We ran DFT-LDA on Ti2NbVS8 in Pmmm (+1.5% shear strain between [010] and [100]) and found that its mean density of states in a window of roughly ±0.4 eV centred on E$_F$ is 0.521 states/eV per atom and its largest atomic spin magnetic moment is 0.000 μ_B.
We ran DFT (PBEsol) on W$_2$Mo$_2$SSe$_7$ in #8 (+1.5% (100) biaxial strain) and found that its orientationally averaged effective hole mass (harmonic average) is 0.770 m0.
When intermetallic Ru$_3$Co$_2$Ni in #164 is calculated with PET-OMat-S (machine-learned potential), the bulk modulus K is 233 GPa.
We ran DFT (PBE) on titanium aluminide in #187 (+2% (0001) biaxial strain) and found that its unit-cell edge length a is 2.940 Å, its cell parameter along the c axis is 4.585 Å, its crystallographic density D$_x$ is 3.620 g/cm³, its average distance from each atom to its closest neighbor is 2.853 Å, its shortest bond length from Ti to its first coordination sphere is 2.853 Å and its first-shell Ti bond distance (max.) is 2.940 Å. Experimentally, unstrained TiAl (P4/mmm) has a density of 3.8 g/cm³ (given as specific gravity).